{"formula": "AlAg6Cd", "sg": "P4/mmm", "xc": "GGA-PBEsol", "ΔEf [eV atom⁻¹]": -0.07}
{"formula": "YLiTe2", "sg": "P3m1", "xc": "HSE", "remark": "doubtful: it includes the strain energy of another functional's geometry", "ΔEf [eV atom⁻¹]": -1.52}
{"formula": "GaAgPtPd", "sg": "I4/mmm", "xc": "r2SCAN+SOC", "ΔEf [eV atom⁻¹]": -0.44}
{"formula": "Hg4S3Se", "sg": "I4/mmm", "case": "on the lattice of Cd4S3Se", "xc": "r²SCAN", "remark": "without LO-TO splitting", "top zone-centre optical mode [1/cm]": 249}
{"formula": "AlGa2La2As5", "sg": "I-4m2", "xc": "r²SCAN", "minimum optical phonon frequency ω_min at the Γ point (imaginary modes negative) [1/cm]": -36.04}
{"formula": "Y3PdNiCuAl3", "sg": "P-6", "xc": "optB86b-vdW", "ΔEf [eV atom⁻¹]": -0.68}
{"formula": "Ga2In2PAs3", "sg": "R3m", "case": "at 2 GPa", "xc": "r²SCAN", "cell volume per atom [Å3/atom]": 24.2}
{"formula": "Zn4Mg2SSe2Te3", "sg": "Pm", "xc": "PBEsol+D3(BJ)", "remark": "doubtful: it includes the strain energy of another functional's geometry", "E_mix (ref. Zn6SSe2Te3 and Mg6SSe2Te3, both Pm) [meV/atom]": 19.83}